DFT results

Calculations on PbNb2S6 in P-31m (on the lattice of PbRu2S6) with DFT-PBEsol yield a density of states within about 0.2 eV of the Fermi level of 0.590 states/eV per atom.
With hybrid DFT (HSE06), we obtain for ScTiTa2O8 in P2 (on the lattice of LuScTa2O8) a net moment of 0.08 μB per atom.
With LAK, we obtain for CaSeO3 in P2_1/c (+1.5% biaxial strain in the (010) plane, other dimensions held) a calculated smallest direct gap of 5.012 eV.
Calculations on IrAl3 in P6_3/mmc with DFT (LDA) yield a density of states within about 0.2 eV of the Fermi level of 0.239 states/eV per atom.